Calculated properties

LDA run on Mg2BaP2 (I4/mmm, No. 139) finished: formation energy = -0.95 eV/atom
LDA run on TaSi4C3Ge2 (Cm, No. 8) (remark: doubtful: it includes the strain energy of another functional's geometry) finished: formation energy = 0.25 eV/atom
HSE06 run on Pt6VTa (Cmmm, No. 65) finished: formation energy = -0.75 eV/atom
PBEsol+D3(BJ) run on Zn6S5O (Pm) (remark: doubtful: it includes the strain energy of another functional's geometry) finished: formation energy = -0.91 eV/atom
PET-OMat-S (machine-learned potential) run on Nb4Ta3Ti (P4/mmm, No. 123) finished: formation energy = 0.02 eV/atom
SCAN run on ScNaS2 (P-3m1, No. 164) finished: formation energy = -2.04 eV/atom
HSE06 run on WZnO4 (I4_1/a, No. 88) finished: formation energy = -1.83 eV/atom [lab value: WZnO4 (P2/c): formation enthalpy = -1235 kJ/mol (298 K)]
SevenNet-l3i5 (machine-learned potential) run on Mn4ZrSc (F-43m, No. 216) finished: formation energy = -0.22 eV/atom
r²SCAN+rVV10 run on MoV2S6 (R-3) finished: formation energy = -0.99 eV/atom
r2SCAN run on Pb3ZnS3Te (R3m) finished: formation energy = -0.57 eV/atom
BEEF-vdW run on SnTl2CaSe4 (I-42m, No. 121) finished: formation energy = -0.81 eV/atom
r2SCAN run on Ru2Co2PtNi (P4/mmm) finished: formation energy = 0.14 eV/atom